Simulation summary

With r2SCAN+rVV10, we obtain for isolated F adatom on an unsupported GaS monolayer (remark: the same atoms are lower as another defect; not checked against measurements) a binding energy of the free neutral atom to the sheet (positive if bound) of 2.41 eV. With HSE, we obtain for hydrogen interstitial (H_i) in amorphous Ga-Zn oxide with Ga:Zn = 5:1 (remark: a learned potential made the glass; not checked against measurements; leaves out levels buried in the valence band; some of its traps are shallow in r2SCAN, and may ionise in a larger cell) a standard deviation over sites of the filled Kohn-Sham defect level (charge -1, as a hydroxyl beside two trapped electrons) of 0.50 eV. Calculations on the reaction O-H* + InMe3 → O-InMe2* + CH4 (first ligand exchange) on OH/H-terminated Si(100)-(2×1) (one of each per dimer, all OH on the same side of the dimer row) (slab area 1.18 nm² per cell) with HSE06-D3(BJ)//r2SCAN+rVV10 (remark: its k-points omit Γ, so the gap may be too wide) yield a lowest unoccupied level of the slab (after the step, with any gaseous product gone, relative to vacuum) of -3.02 eV. With r²SCAN, we obtain for Cl at the Σ13 (320)[001] symmetric tilt grain boundary in fcc Cu (most stable site, one solute atom per 0.69 nm²) a shortest Cl-Cu distance from the solute of 2.33 Å, a Bader charge of the Cl solute of -0.61 e and a Voronoi volume of the Cl solute of 14.2 Å³.